Calculated properties

r2SCAN+D4 predicts that α-bismuth triborate in C2 has an energy of formation of -2.32 eV/atom.
r²SCAN gives BeZr<sub>2</sub>O<sub>2</sub>N<sub>2</sub> in P2<sub>1</sub>2<sub>1</sub>2 an energy of formation of -2.41 eV/atom.
r²SCAN predicts that NaNi2FeO6 in Cmcm has an energy of formation of -1.27 eV/atom.
Experiment gives Te (amorphous) a formation enthalpy of 2.7 kcal/mol (298 K, relative to crystalline Te). r2SCAN+D4 predicts that trigonal tellurium has an energy of formation of 0.00 eV/atom.
Experimentally, TiFe2 (P63/mmc) has a formation enthalpy of -87.4 kJ/mol (hexagonal, 298 K). r²SCAN gives C14 Laves phase TiFe2 in P63/mmc an energy of formation of -0.21 eV/atom.
r2SCAN+U gives NbMo<sub>2</sub>O<sub>8</sub> in Cm an energy of formation of -2.25 eV/atom.
r2SCAN+rVV10 gives LaYS<sub>4</sub> in Aea2 an energy of formation of -2.01 eV/atom.
r²SCAN predicts that Sr<sub>2</sub>Ge<sub>2</sub>F in C2/m has an energy of formation of -1.72 eV/atom.
r²SCAN predicts that NiBe<sub>3</sub> in I4/mmm (spin polarisation off) has an energy of formation of -0.29 eV/atom.
r2SCAN+D4 gives AlSe4S2Br3 in P-1 an energy of formation of -0.46 eV/atom.
GGA-PBE predicts that CuGaF<sub>6</sub> in P321 has an energy of formation of -1.92 eV/atom.
r²SCAN gives Gd<sub>2</sub>CoGa<sub>8</sub> in P4/mmm an energy of formation of -0.47 eV/atom.